Computed values

## zinc-blende GaAs (space group F-43m), interstitial C, in its lowest form at each charge
DFT-HSE06 results
remark: the spin is unsure
transition level above valence band (+1/0): 0.55 eV
pressure coefficient of the transition level's height above the valence band (+1/0): -5 meV/GPa
pressure coefficient of the transition level's depth below the conduction band (+1/0): 122 meV/GPa

## SnZn2O4 (space group P4_122, tetragonal), Cu_i defect
HSE06 + a hydrogenic model with r2SCAN's band mass results
remark: a lower state may be missing; less sure for a partly filled d or f shell; the host's gap may be too narrow; this method missed its lab check
transition level above valence band (+1/0): 3.28 eV
transition level below conduction band (+1/0): 0.03 eV

## F_ad on free-standing ML 2H-WTe2
dielectric-dependent range-separated hybrid r2SCAN results
remark: such values missed their lab check
transition level above valence band (+1/-1): 0.64 eV
transition level below conduction band (+1/-1): 1.26 eV
transition level relative to the vacuum level (+1/-1): -4.56 eV

## rutile GeO2 (space group P42/mnm), Ir on Ge's site, in its lowest form at each charge
DD-r2SCAN results
remark: not checked against measurements
transition level above valence band (+1/0): 1.96 eV
pressure coefficient of the transition level's height above the valence band (+1/0): 2 meV/GPa
pressure coefficient of the transition level's depth below the conduction band (+1/0): 50 meV/GPa

## α-Al2O3 (space group R-3c), interstitial Ti
DD-RSH-CAM results
remark: a lower state may be missing; less sure for a partly filled d or f shell; the host's gap may be too wide; this method missed its lab check
transition level above valence band (-2/-4): 9.20 eV
transition level below conduction band (-2/-4): 0.79 eV

## InAl3As4 (space group P-43m), Ta on In's site, an ordered alloy
DFT-HSE06 results
remark: spin-orbit coupling matters here, and is left out; less sure for a partly filled d or f shell
transition level above valence band (+2/+1): 0.40 eV
transition level below conduction band (+2/+1): 1.75 eV
transition level above valence band (+1/0): 0.95 eV
transition level below conduction band (+1/0): 1.20 eV

## ordered Hf0.5Zr0.5O2 (space group Pc, monoclinic), (Y_Hf + V_O) complex, chemically ordered alloy, most stable configuration at every charge state
DD-r2SCAN results
remark: not checked against measurements
transition level above valence band (+1/0): 4.20 eV
pressure coefficient of the transition level's height above the valence band (+1/0): -5 meV/GPa
pressure coefficient of the transition level's depth below the conduction band (+1/0): 19 meV/GPa

## atomic titanium adsorbed on suspended monolayer 2H-MoS2 subjected to 2% equibiaxial tension
r2SCAN+rVV10 + spin-orbit coupling results
remark: such values missed their lab check
transition level above valence band (+2/+1): -0.07 eV
transition level below conduction band (+2/+1): 1.36 eV
transition level relative to the vacuum level (+2/+1): -6.08 eV
transition level above valence band (+1/0): 0.35 eV
transition level below conduction band (+1/0): 0.94 eV
transition level relative to the vacuum level (+1/0): -5.66 eV

## rutile SnO2 (space group P4_2/mnm, tetragonal), Cr_Sn defect, charge-state-specific ground-state geometry
DFT-HSE06 results
remark: not checked against measurements
transition level above valence band (0/-1): 1.69 eV
pressure coefficient of the transition level's height above the valence band (0/-1): 28 meV/GPa
pressure coefficient of the transition level's depth below the conduction band (0/-1): 27 meV/GPa

## rhombohedral Bi2Te3 (space group R-3m, rhombohedral), Zn_Bi defect
r2SCAN+rVV10 with HSE06 band edges + a hydrogenic model with r2SCAN's band mass results
remark: spin-orbit coupling matters here, and is left out; this method missed its lab check
transition level above valence band (0/-1): 0.00 eV
transition level below conduction band (0/-1): 0.84 eV

## AlSb (aluminum antimonide), Bi incorporated on the Al sublattice
DD-RSH-CAM results
remark: spin-orbit coupling matters here, and is left out
transition level above valence band (+1/0): 0.72 eV
transition level below conduction band (+1/0): 1.07 eV

## single N adatom on a freestanding 1T-ZrSe2 monolayer
r2SCAN+rVV10 + spin-orbit coupling results
remark: the same atoms are lower as another defect; such values missed their lab check
transition level above valence band (+1/0): 0.06 eV
transition level below conduction band (+1/0): 0.62 eV
transition level relative to the vacuum level (+1/0): -5.77 eV

## interstitial Sc atom in organosilicate glass (SiCOH) with one methyl per three Si atoms, mean of per-cell minimum-energy sites
HSE06 on r2SCAN geometries results
remark: not checked against measurements; the glass is a bond-switching model
transition level above valence band (+2/+1): 2.84 eV
transition level above valence band (+1/0): 5.40 eV

## fluorite CaF2, Pt_i defect
DD-RSH-CAM results
remark: a lower state may be missing; spin-orbit coupling matters here, and is left out; less sure for a partly filled d or f shell; the host's gap may be too wide; this method missed its lab check
transition level above valence band (+2/+1): 6.61 eV
transition level below conduction band (+2/+1): 6.74 eV
transition level above valence band (+1/0): 7.87 eV
transition level below conduction band (+1/0): 5.48 eV
transition level above valence band (0/-2): 9.62 eV
transition level below conduction band (0/-2): 3.73 eV

## 4H-SiC, (P_Si + V_Si) complex, hk configuration on Si sites, total magnetic moment 2 μ_B for q = -1 and 1 μ_B for q = -2
DFT-r2SCAN results
remark: this method missed its lab check
transition level above valence band (-1/-2): 1.96 eV
transition level below conduction band (-1/-2): 0.64 eV

## rhombohedral AlLaO3, Si_i defect
G0W0@r2SCAN + r2SCAN relaxation energies results
remark: r2SCAN misplaces the host's 4f levels; a lower state may be missing; a charge may not be stable; the host's gap may be too narrow; not converged with the cell's size; not checked against measurements
transition level above valence band (+3/+2): 3.41 eV

## ZnO, (In_Zn + N_O) complex, charge-state-specific ground-state geometry
DD-r2SCAN results
remark: its two charges lie on unlike sites or axes; not checked against measurements
transition level above valence band (+1/0): 1.09 eV
pressure coefficient of the transition level's height above the valence band (+1/0): -14 meV/GPa
pressure coefficient of the transition level's depth below the conduction band (+1/0): 30 meV/GPa

## GaN, (As_N + N_i) complex, spin magnetic moments of 0 and 1 μB in charge states +3 and +2, respectively
DD-r2SCAN results
remark: it has rearranged away from the named sites; one charge is never the lowest (negative U)
transition level above valence band (+3/+2): 1.70 eV
transition level below conduction band (+3/+2): 1.99 eV

## AlN, P_N defect, spin magnetic moments of 0 and 1 μB in charge states +4 and +3, respectively
DD-r2SCAN results
remark: it has rearranged away from the named sites; the same atoms are lower as another defect; an unsure charge correction
transition level above valence band (+4/+3): 0.45 eV
transition level below conduction band (+4/+3): 6.20 eV

## Si, (Ge_Si + N_Si) complex, spin magnetic moments of 1 and 0 μB in charge states 0 and -1, respectively
DFT-r2SCAN results
remark: this method missed its lab check
transition level above valence band (0/-1): 0.63 eV
transition level below conduction band (0/-1): 0.14 eV

## PbZrO3 (space group Pbam), Sn on Pb's site, on the 4g site with 4 O neighbours at a mean 2.50 Å
DFT-HSE06 results
remark: a charge may not be stable; the host's gap is unsure
transition level above valence band (0/-4): 3.64 eV
transition level below conduction band (0/-4): 0.28 eV

## single potassium atom adsorbed on a suspended GaSe monolayer
dielectric-dependent range-separated hybrid r2SCAN results
remark: depends on the cell's size; one charge is never the lowest (negative U); such values missed their lab check
transition level above valence band (0/-1): 2.89 eV
transition level below conduction band (0/-1): 0.85 eV
transition level relative to the vacuum level (0/-1): -3.91 eV

## ordered Ga0.75Al0.25P (space group P-43m, cubic), Si_P defect, atomically ordered alloy
DD-RSH-CAM results
remark: not converged with the cell's size; this method missed its lab check
transition level above valence band (0/-1): 0.34 eV
transition level below conduction band (0/-1): 2.04 eV

## Zn4SeS3 (space group P-43m), interstitial B, an ordered alloy
G0W0@r2SCAN + r2SCAN relaxation energies results
remark: a lower state may be missing; the host's gap may be too narrow; not converged with the cell's size; not checked against measurements
transition level above valence band (+1/0): 2.19 eV
transition level above valence band (0/-1): 2.88 eV